According to HSE06+D3, tetragonal Sb2 Ti1 Zn1 [I-42d, no. 122] has a calculated band gap of 0.95 eV. At the r²SCAN+U level, cubic Mn5 O8 [P4_332, no. 212] shows a shear modulus of 42 GPa and a Young's modulus of 116 GPa. At the r2SCAN meta-GGA level, trigonal Cu3 Li1 O8 P4 Y8 [P-3m1, no. 164] shows a net magnetic moment of 0.00 μB/atom. According to r2SCAN meta-GGA, orthorhombic Hf1 N3 Ti2 [Cmcm, no. 63] has a shear modulus of 180 GPa and a Young's modulus of 444 GPa. At the HSE06 hybrid DFT level, triclinic Bi4 Cl3 I1 O12 Te4 [P1, no. 1] shows a volume of 21.0 Å³/atom. At the evGW0 level, triclinic (C16H17ONSe)(C16H17O2N) [P1, no. 1] shows a calculated band gap of 4.97 eV. According to DFT (PBEsol), hexagonal B2 N2 Sn1 Zr4 [P-6m2, no. 187] has a density of 7.33 g/cm³, an energy above competing phases of 56 meV/atom and a states at Fermi level of 0.42 per eV per atom. At the HSE06 hybrid DFT level, gamma-silicon nitride shows a calculated least direct gap of 4.80 eV. As measured, it has a band gap of 4.8 eV (c (cubic)).